Si-O bond breaking (Ga silicate cluster: Si(OH)3-OGa(OH)2(H2O), etching species: OH⁻, solvent: water), 3 added explicit waters, c(etchant) = 1 mol/L, along the associative path by r2SCAN-D4/SMD//B3LYP-D4 (remark: this method missed its lab check; the metal has fewer neighbors than in many solids, so may react far more easily than its film; the metal may hold too few waters; forms with a further bridge, which can be much lower, were left out) -> activation free energy at 25 °C (largest rise from the reactants or any earlier minimum) 97.1 kJ mol⁻¹, log10 k (Eyring, per bond, k in s⁻¹, 25 °C, 1 M etchant) -4.2
aqueous Y(OH)2(H2O)-OY(OH)2(H2O) + HF + H3O⁺ reaction (Y–O cleavage, Y2O3 cluster model), with 3 extra explicit solvent waters and 1 molar etchant (already assembled), an alternative to the lowest-lying pathway found, new ligand first attaches to the metal center by ωB97M-V/SMD//B3LYP-D4 (remark: this method missed its lab check; the metal has fewer neighbors than in many solids, so may react far more easily than its film; the metal may hold too few waters; ωB97M-V's barriers on metals are below measured ones; forms with a further bridge, which can be much lower, were left out) -> activation free energy at 25 °C (largest rise from the reactants or any earlier minimum) 42.1 kJ mol⁻¹
hydrolysis of the Si–Ge bond in the SiGe cluster model Si(GeH3)3-GeH3 by H2O in aqueous solution, in pure water, 3 extra waters treated explicitly, associative pathway other than the most favorable one found by ωB97M-V/C-PCM//B3LYP-D4 (remark: this method missed its lab check; ωB97M-V's barriers for Ge and SiGe are far above those from measured etch rates) -> activation free energy at 25 °C (largest rise from the reactants or any earlier minimum) 151.6 kJ mol⁻¹
aqueous cleavage of the Si-Cl bond of Si(OSiH3)3-Cl (a cluster model of SiO2 with leftover Cl) by acid hydrolysis with H3O⁺, 3 added explicit waters, c(etchant) = 1 mol/L, along the associative path by r2SCAN-D4/SMD//B3LYP-D4 (remark: this method missed its lab check; probably too high, as the hydronium must stay beside the bond) -> activation free energy at 25 °C (largest rise from the reactants or any earlier minimum) 79.0 kJ mol⁻¹, log10 k (Eyring, per bond, k in s⁻¹, 25 °C, 1 M etchant) -1.1